When TiW2Al5 (P4/mmm) is calculated with r2SCAN, the density of states within about 0.4 eV of the Fermi level is 0.562 states/eV per atom.
We ran SevenNet-0 (machine-learned potential) on Lu substituting for Sc in thortveitite (Sc2Si2O7) (C2/m) (1 in 6) and found that its substitution energy is -0.60 eV.